| compound | case | method | remark | result |
|---|---|---|---|---|
| 5-layer stack of WSe2 in AbA BcB CaC AcA BaB stacking | sites lettered from the bottom, anions in capitals | r²SCAN+rVV10 | not checked against measurements | CB edge position (0.53 of the way from the zone centre to K) vs. top vacuum level -3.799 eV; proportion of the conduction-band-edge state localised in layer 1 from the bottom 16 %; proportion of the conduction-band-edge state localised in layer 2 from the bottom 29 %; proportion of the conduction-band-edge state localised in layer 3 from the bottom 28 %; proportion of the conduction-band-edge state localised in layer 4 from the bottom 19 %; proportion of the conduction-band-edge state localised in layer 5 from the bottom 7 % |
| V_O defect in amorphous InGaZnO₄ with a low density of 5.24 g/cm³ | Fermi level at the conduction band minimum, against ½O2 | DFT (r2SCAN) | a learned potential made the glass; not checked against measurements | std. dev. of formation energy over sites, q = +2 0.63 eV; std. dev. of formation energy over sites, q = 0 0.36 eV |